Simulation summary

Task: estimate the Stillinger-Weber (force field) result for rhombohedral CdHgSeTe [R3m] (remark: without LO-TO splitting).
Answer: highest optical phonon frequency at Γ 240 cm^-1

Q: What does DFT-PBEsol give for Na2SnWO6 [R-3] (+0.75% biaxial strain in the (0001) plane)?
A: The a is 5.531 Å, the lattice constant c is 13.46 Å, the D_calc is 6.210 g cm⁻³, the average distance from each atom to its closest neighbor is 2.027 Å, the min. Na–1NN distance is 2.383 Å and the longest center-to-vertex distance in the Na coordination polyhedron is 2.383 Å.

Q: What does optB88-vdW give for hexagonal HfMoN₂ [P6̄m2]?
A: The ΔHf is -1.10 eV/atom.

Task: estimate the DFT-PBE result for tetragonal La₂PdSiO₆ [P4/mmm] (remark: doubtful).
Answer: mean density of states in a window of roughly ±0.2 eV centred on EF 0.148 states/eV per atom